First-principles data

Within DFT (r2SCAN), C(i)^0 in Co-Al compound CoAl4 in #139 (25-atom cell) is found to have a maximum atomic displacement in the host lattice of 0.096 Å.
Pb(Al) in Th-Ni-Al compound ThNiAl in #157 (1 in 9) was studied in r2SCAN+rVV10+SOC, where its near-Fermi-level density of states (DOS, window half-width ≈ 0.4 eV) equals 0.535 states/eV per atom.
A (100)-oriented surface of rubidium gadolinium telluride RbGdTe4 in #125 (13.5 Å film) was studied in DFT (r2SCAN), where its net magnetic moment μ equals 1.2 μB per atom.
Within DFT (r2SCAN), vanadium incorporated on the Hf sublattice in hafnium molybdenum oxide Hf2MoO6 in #12 (12.5% V) is found to have a total magnetic moment per cell of 9 μ_B.